Computed values

## ScNbRu4 (F-43m)
PET-OMat-S (machine-learned potential) results
bulk modulus: 220 GPa

## InB3P2Sb2 (C2)
GGA-PBEsol results
lowest optical phonon at the zone centre (negative if imaginary): 92.56 cm⁻¹